Simulation summary

| crystal | symmetry | system | theory | remark | result |
|---|---|---|---|---|---|
| Ga3N2P | P3m1 | (11-20) surface, 5.1 Å film | HSE12 | - | conduction band minimum below the vacuum level 3.88 eV |
| (11-20)-oriented ordered Ag₃In₀.₅Al₀.₅ surface | R-3 | 3.8 Å thick layer | r2SCAN meta-GGA | - | surface energy per unit area 0.96 J m⁻² |
| Co₃CuPt₂Ti₂ | Pm | - | EAM (force field) | - | Hill shear modulus 42.63 GPa; VRH Young's modulus 117.9 GPa; maximum zone-centre vibrational frequency of the computational cell 300.2 cm-1; mixing enthalpy with respect to P21/m TiPtCu₂ and P21/m TiPtCo₂ -1.572 meV per atom; VRH Poisson's ratio 0.383; speed of sound (longitudinal, polycrystalline) 4.472 km s⁻¹ |
| Zr5NbPt2 | P-4m2 | - | r²SCAN-L | - | formation energy from the elements -0.52 eV atom⁻¹ |
| Ca4Mg | P-421c | (001) surface, 7.7 Å film | WC | doubtful: the k-mesh, or the interpolation on it, may be too coarse | vacuum work function 1.66 eV |
| Sn₃Ti₅ | P6₃/mcm | point defect Y_{Ti} (15-fold site), 1/20 substitution | r2SCAN meta-GGA | - | substitutional energy -0.47 eV |
| Ba₂O₃Zn | C2/c | point defect Bi_{Zn}, 1/4 substitution | HSE06 hybrid DFT | - | computed largest gap near EF 1.891 eV; computed electronic gap between occupied and empty levels 1.236 eV; total magnetic moment per cell 1 μ_B; maximum site-projected spin moment 0.113 μ_B |
| (10-10)-oriented AgCuNiSn surface | R-3m | 5.0 Å thick layer | PET-OMat-S (machine-learned potential) | - | surface energy per unit area 0.77 J m⁻² |
| Nb₁₃Pd₃ | Amm2 | point defect Hf_{Nb} (site 5 of 7), 1/26 substitution | DFT (PBEsol) | - | electronic density of states near the Fermi level (within about 0.4 eV) 0.900 states/eV per atom |
| (1 0 0)-oriented I₄In₂Sr surface | C2/m | 18.2 Å thick layer | DFT (PBEsol) | - | ionization potential (IP) 5.57 eV |
| (1 0 1)-oriented Mg₅Pt₃ surface | I4/mcm | 11.7 Å thick layer | rMS-RPBEl | doubtful | electronic density of states near the Fermi level (within about 0.2 eV) 0.425 states/eV per atom |
| AlPd₂Pt | I4/mcm | - | DFT (PBEsol) | - | formation energy from the elements -0.68 eV atom⁻¹ |